An In atom (bonded to 5 O at 2.06 to 2.33 Å) in amorphous multicomponent oxide with In, Ga and Zn cations in a mole ratio of 10:1:1 (quenched, defect-free, sample ID 1) was studied in LAK on r2SCAN geometries (remark: such values missed their lab check, which had only other elements; a learned potential made the glass; the sign means little, as η is near 1), where its C_Q(¹¹⁵In) equals -320 MHz.
An In atom (with a share of the trapped electrons; neighbours O at 2.19, 2.45 and 2.45 Å; nearest metal Ga at 2.81 Å; 2.55 Å from the defect) at an O vacancy holding one H (charge -1; as H on metal; the missing O was bonded to 1 Ga and 2 Zn; nearest metals Ga at 1.8 Å, Zn at 2.1 Å, In at 2.5 Å, Zn at 3.0 Å and Zn at 3.4 Å) in InGaZnO4 (amorphous) was studied in HSE06 on r2SCAN geometries (remark: such values missed their lab check, which had only other elements; a learned potential made the glass; metals trap two of the electrons, and in HSE06 such forms are almost never as stable as charge +1; includes a lasting rearrangement of the glass), where its C_Q(¹¹⁵In) equals -393 MHz and its quadrupole asymmetry parameter η equals 0.22.
Within HSE06 on r2SCAN geometries, an In atom (bonded to 5 O; 3.51 Å from the defect) at interstitial H (charge +1; as a hydroxyl; nearest metals In at 2.6 Å, In at 2.7 Å, In at 2.8 Å, Ga at 2.9 Å and In at 3.5 Å) in amorphous In-Ga oxide (In:Ga = 3:1) (remark: such values missed their lab check, which had only other elements; a learned potential made the glass) is found to have a C_Q(¹¹⁵In) of -249 MHz.
Within LAK on r2SCAN geometries, an In atom (bonded to 5 O; 2.78 Å from the defect) at interstitial H (charge -1; as H on metal; nearest metals In at 1.8 Å, Zn at 2.3 Å, In at 2.8 Å, Zn at 3.0 Å and Zn at 3.1 Å) in amorphous multicomponent oxide with In, Ga and Zn cations in a mole ratio of 4:2:3 (remark: such values missed their lab check, which had only other elements; a learned potential made the glass; usually not the lowest form at this charge) is found to have a C_Q(¹¹⁵In) of 119 MHz.
Within LAK on r2SCAN geometries, an In atom (bonded to 6 O; 2.45 Å from the defect) at interstitial H (charge +1; as a hydroxyl; nearest metals Ga at 2.4 Å, In at 2.4 Å, Zn at 2.5 Å, Ga at 2.6 Å and Ga at 2.9 Å) in amorphous In-Ga-Zn oxide (In:Ga:Zn = 2:3:1) (remark: such values missed their lab check, which had only other elements; a learned potential made the glass) is found to have a C_Q(¹¹⁵In) of -173 MHz.
An In atom (bonded to 6 O at 2.10 to 2.43 Å) in amorphous In-Ga-Zn oxide (In:Ga:Zn = 3:1:2) (defect-free, quenched sample 3) was studied in HSE06 on r2SCAN geometries (remark: such values missed their lab check, which had only other elements; a learned potential made the glass; the sign means little, as η is near 1), where its C_Q(¹¹⁵In) equals 216 MHz.
An In atom (bonded to 6 O at 2.06 to 2.58 Å) in amorphous multicomponent oxide with In, Ga and Zn cations in a mole ratio of 4:1:1 (quenched, defect-free, sample ID 3) was studied in r²SCAN (remark: such values missed their lab check, which had only other elements; a learned potential made the glass), where its C_Q(¹¹⁵In) equals 245 MHz and its quadrupole asymmetry parameter η equals 0.78.
An In atom (bonded to 6 O; 3.63 Å from the defect) at interstitial H (charge -1; as H on metal; nearest metals Zn at 1.6 Å, Zn at 1.8 Å, In at 2.6 Å, In at 2.8 Å and Zn at 3.2 Å) in indium zinc oxide (amorphous, 1 In per 1 Zn) was studied in LAK on r2SCAN geometries (remark: such values missed their lab check, which had only other elements; a learned potential made the glass; usually not the lowest form at this charge; includes a lasting rearrangement of the glass), where its C_Q(¹¹⁵In) equals 224 MHz.
An In atom (bonded to 5 O; 3.16 Å from the defect) at interstitial H (charge -1; as a hydroxyl; nearest metals Zn at 2.6 Å, In at 2.6 Å, Zn at 3.0 Å, In at 3.0 Å and In at 3.2 Å) in amorphous In-Ga-Zn oxide (In:Ga:Zn = 5:1:3) was studied in LAK on r2SCAN geometries (remark: such values missed their lab check, which had only other elements; a learned potential made the glass; it may ionize in a larger cell; metals trap two of the electrons, and in HSE06 such forms are almost never as stable as charge +1; includes a lasting rearrangement of the glass), where its C_Q(¹¹⁵In) equals -173 MHz.
An In atom (bonded to 6 O; 3.94 Å from the defect) at interstitial H (charge -1; as H on metal; nearest metals Zn at 1.9 Å, In at 1.9 Å, In at 2.1 Å, In at 3.2 Å and In at 3.3 Å) in amorphous multicomponent oxide with In, Ga and Zn cations in a mole ratio of 2:2:1 was studied in HSE06 on r2SCAN geometries (remark: such values missed their lab check, which had only other elements; a learned potential made the glass; usually not the lowest form at this charge), where its C_Q(¹¹⁵In) equals -108 MHz.
Within HSE06 on r2SCAN geometries, an In atom (bonded to 6 O; 3.77 Å from the defect) at interstitial H (charge -1; as H on metal; nearest metals Zn at 1.7 Å, Zn at 1.8 Å, In at 2.6 Å, In at 2.9 Å and Ga at 3.0 Å) in amorphous multicomponent oxide with In, Ga and Zn cations in a mole ratio of 5:1:6 (remark: such values missed their lab check, which had only other elements; a learned potential made the glass; usually not the lowest form at this charge) is found to have a C_Q(¹¹⁵In) of -430 MHz.
An In atom (bonded to 5 O at 2.08 to 2.16 Å) in amorphous multicomponent oxide with In, Ga and Zn cations in a mole ratio of 1:3:2 (quenched, defect-free, sample ID 4) was studied in r2SCAN with semicore states (remark: such values missed their lab check, which had only other elements; a learned potential made the glass), where its C_Q(¹¹⁵In) equals 179 MHz.
An In atom (bonded to 5 O; 3.74 Å from the defect) at an O vacancy holding one H (charge -1; as H on metal; the missing O was bonded to 2 In and 1 Zn; nearest metals Ga at 1.1 Å, Zn at 1.8 Å, Zn at 2.0 Å, In at 3.3 Å and Zn at 3.4 Å) in amorphous multicomponent oxide with In, Ga and Zn cations in a mole ratio of 3:1:1 was studied in HSE06 on r2SCAN geometries (remark: such values missed their lab check, which had only other elements; a learned potential made the glass; it may ionize in a larger cell; metals trap two of the electrons, and in HSE06 such forms are almost never as stable as charge +1), where its C_Q(¹¹⁵In) equals 322 MHz.
Within HSE06 on r2SCAN geometries, an In atom (bonded to 5 O; 3.01 Å from the defect) at interstitial H (charge -1; as a hydroxyl; nearest metals Zn at 2.3 Å, Zn at 2.4 Å, In at 2.7 Å, Zn at 2.7 Å and Zn at 2.8 Å) in indium zinc oxide (amorphous, 1 In per 3 Zn) (remark: such values missed their lab check, which had only other elements; a learned potential made the glass; it may ionize in a larger cell; metals trap two of the electrons, and in HSE06 such forms are almost never as stable as charge +1) is found to have a C_Q(¹¹⁵In) of -103 MHz.
An In atom (bonded to 5 O at 2.07 to 2.13 Å) in amorphous multicomponent oxide with In, Ga and Zn cations in a mole ratio of 2:1:2 (quenched, defect-free, sample ID 4) was studied in LAK on r2SCAN geometries (remark: such values missed their lab check, which had only other elements; a learned potential made the glass), where its C_Q(¹¹⁵In) equals 205 MHz.
Within HSE06 on r2SCAN geometries, an In atom (bonded to 6 O; 3.59 Å from the defect) at interstitial H (charge -1; as H on metal; nearest metals Zn at 1.7 Å, Ga at 1.9 Å, Zn at 2.6 Å, Ga at 2.9 Å and In at 3.0 Å) in amorphous multicomponent oxide with In, Ga and Zn cations in a mole ratio of 1:2:1 (remark: such values missed their lab check, which had only other elements; a learned potential made the glass; usually not the lowest form at this charge; includes a lasting rearrangement of the glass; the sign means little, as η is near 1) is found to have a C_Q(¹¹⁵In) of -117 MHz.
Within HSE06 on r2SCAN geometries, an In atom (bonded to 5 O; 3.84 Å from the defect) at an O vacancy holding one H (charge +1; as H on metal; the missing O was bonded to 2 In and 1 Ga; nearest metals In at 2.1 Å, In at 2.4 Å, Zn at 2.6 Å, Ga at 2.7 Å and Zn at 3.1 Å) in amorphous In-Ga-Zn oxide (In:Ga:Zn = 2:1:1) (remark: such values missed their lab check, which had only other elements; a learned potential made the glass) is found to have a C_Q(¹¹⁵In) of -297 MHz.
Within HSE06 on r2SCAN geometries, an In atom (with a share of the trapped electrons; neighbours O at 2.16, 2.17, 2.19, 2.20 and 2.61 Å; nearest metal In at 2.96 Å; 3.96 Å from the defect) at an O vacancy holding one H (charge -1; as H on metal; the missing O was bonded to 1 In, 1 Ga and 2 Zn; nearest metals Zn at 1.9 Å, Zn at 1.9 Å, In at 2.5 Å, Ga at 2.9 Å and In at 3.4 Å) in amorphous multicomponent oxide with In, Ga and Zn cations in a mole ratio of 1:1:2 (remark: such values missed their lab check, which had only other elements; a learned potential made the glass; it may ionize in a larger cell; metals trap two of the electrons, and in HSE06 such forms are almost never as stable as charge +1; includes a lasting rearrangement of the glass) is found to have a C_Q(¹¹⁵In) of 154 MHz and a quadrupole asymmetry parameter η of 0.48.
An In atom (bonded to 5 O; to 4 O without the defect; 3.89 Å from the defect) at an O vacancy (charge 0; the missing O was bonded to 4 In; nearest metals In at 1.8 Å, In at 2.0 Å, In at 2.8 Å, In at 2.8 Å and In at 3.7 Å) in indium zinc oxide (amorphous, 5 In per 1 Zn) was studied in r²SCAN (remark: such values missed their lab check, which had only other elements; a learned potential made the glass; the structure isn't a minimum in HSE06; it may ionize in a larger cell; includes a lasting rearrangement of the glass), where its C_Q(¹¹⁵In) equals 121 MHz and its quadrupole asymmetry parameter η equals 0.76.
An In atom (bonded to 6 O; 2.73 Å from the defect) at interstitial H (charge -1; as a hydroxyl; nearest metals Zn at 2.4 Å, Zn at 2.6 Å, In at 2.7 Å, In at 2.7 Å and Zn at 2.8 Å) in amorphous In-Ga-Zn oxide (In:Ga:Zn = 2:1:3) was studied in r²SCAN (remark: such values missed their lab check, which had only other elements; a learned potential made the glass; it may ionize in a larger cell; metals trap two of the electrons, and in HSE06 such forms are almost never as stable as charge +1; includes a lasting rearrangement of the glass), where its C_Q(¹¹⁵In) equals -301 MHz and its quadrupole asymmetry parameter η equals 0.42.
Within LAK on r2SCAN geometries, an In atom (bonded to 5 O; 3.60 Å from the defect) at an O vacancy (charge 0; the missing O was bonded to 1 In and 2 Ga; nearest metals Ga at 2.0 Å, In at 2.1 Å, Ga at 2.3 Å, In at 2.4 Å and In at 3.2 Å) in indium gallium oxide (amorphous, 2 In per 1 Ga) (remark: such values missed their lab check, which had only other elements; a learned potential made the glass) is found to have a C_Q(¹¹⁵In) of 164 MHz.
Within r²SCAN, an In atom (bonded to 6 O at 2.10 to 2.32 Å) in amorphous In-Ga oxide (In:Ga = 1:1) (defect-free, quenched sample 1) (remark: such values missed their lab check, which had only other elements; a learned potential made the glass) is found to have a C_Q(¹¹⁵In) of 249 MHz and a quadrupole asymmetry parameter η of 0.62.